Computed values

Within r2SCAN+rVV10 shifted to the HSE06 gap, the francium copper chloride FrCuCl6 (space group P-1) is found to have a theoretical onset above band gap of 0.17 eV, an onset of direct absorption at 10 per μm of 2.00 eV, a direct absorption at 589 nm of 4.1 per μm and an efficiency of an ideal solar cell 0.5 μm thick by direct absorption of 17.9 %.
CsKAsP2 (space group Fmmm) was studied in r2SCAN+rVV10 shifted to the HSE06 gap, where its theoretical onset above band gap equals 0.33 eV, its onset of direct absorption at 10 per μm equals 1.76 eV, its direct absorption at 589 nm equals 33 per μm and its efficiency of an ideal solar cell 0.5 μm thick by direct absorption equals 23.2 %.
Li2FeV(P2O7)2 (space group P1) was studied in r2SCAN+U shifted to the HSE06 gap, where its theoretical onset above band gap equals 0.13 eV, its onset of direct absorption at 10 per μm equals 4.55 eV, its direct absorption at 589 nm equals 0.00 per μm and its efficiency of an ideal solar cell 0.5 μm thick by direct absorption equals 6.1 %.
YbBiO4 (space group P2/c) was studied in r2SCAN shifted to the HSE06 gap, where its theoretical onset above band gap equals 0.09 eV, its onset of direct absorption at 10 per μm equals 2.31 eV, its direct absorption at 589 nm equals 2.5 per μm and its efficiency of an ideal solar cell 0.5 μm thick by direct absorption equals 21.3 %.